Simulation summary

## hexagonal LaCuGa(10-10) surface (P-62m), film 12.2 angstroms in thickness
HSE06 hybrid DFT results
work function: 2.73 eV

## trigonal Co2GaGe2(0001) surface (P-3m1), film 18.9 angstroms in thickness
r2SCAN meta-GGA results
work function: 4.80 eV

## BaRh2Sb (R-3m), (10-10) surface, 7.8 Å film
EV93 results
work function: 2.66 eV

## rhombohedral Y4PdZn2Al(10-10) surface (R-3m), film 4.3 angstroms in thickness
HSEsol results
work function: 3.17 eV

## Mg8Au3Sn2 (Cmmm), (010) surface, 6.8 Å film
HSE06 hybrid DFT results
work function: 4.45 eV

## Ta4Ir (I4/m), (100) surface, 10.7 Å film
optB86b-vdW results
work function: 4.04 eV

## tetragonal RuIrCuAl(110) surface (P4mm), film 4.0 angstroms in thickness
r2SCAN meta-GGA results
work function: 4.91 eV

## Pd3AuSn, (001)-oriented film, about 9 Å thick, orientation given in the ordered crystal's axes, with antimony in place of the outermost tin
mTASK results
work function: 4.41 eV

## rhombohedral Pt3AuSb8(0001) surface (R-3), film 3.8 angstroms in thickness
DFT (PBEsol) results
work function: 4.35 eV

## rhombohedral Zr3VSe8 (R-3m), freestanding sheet, 2-layer
rVV10 results
work function: 5.63 eV

## orthorhombic WSnS4 (Pmmn), freestanding sheet, 1 ML
rVV10 results
work function: 6.04 eV

## cubic MgZrPdZn(110) surface (F-43m), film 18.3 angstroms in thickness
TM results
work function: 3.94 eV

## cubic TaRu2In(110) surface (Fm-3m), film 8.9 angstroms in thickness
HSE06 hybrid DFT results
work function: 4.43 eV

## rhombohedral CaSn2(11-20) surface (R-3m), film 11.1 angstroms in thickness
DFT-LDA results
work function: 3.72 eV

## Ca2Pd2Cu (Immm), (100) surface, 8.5 Å film
HISS results
work function: 3.04 eV

## Pt6Ga8Ge (R-3), (0001) surface, 10.5 Å film
DFT (PBEsol) results
work function: 4.27 eV